{"formula": "aluminium nitride (AlN)", "case": "Cl_N center, net charge +2 e", "xc": "hybrid DFT (HSE06)", "d(Cl–Al) for the 3 closest Al atoms [angstrom]": 2.26, "longitudinal force constant Φ_L(Cl–Al) for the 3 Al atoms nearest to Cl [eV/Å²]": 5.3, "Cl–Al distance (4th nearest Al atom) [angstrom]": 2.44, "bond-stretching force constant k between Cl and its 4th closest Al atom [eV/Å²]": 1.5}
{"formula": "α-aluminium oxide", "sg": "R-3c", "case": "Cl_O center, net charge +1 e", "xc": "DFT (r2SCAN)", "d(Cl–Al) for the 2 closest Al atoms [angstrom]": 2.12, "longitudinal force constant Φ_L(Cl–Al) for the 2 Al atoms nearest to Cl [eV/Å²]": 11.1, "3rd to 4th shortest Cl–Al interatomic distance [angstrom]": 2.25, "Cl–Al stretching force constant for the 3rd to 4th nearest Al atoms [eV/Å²]": 5.7}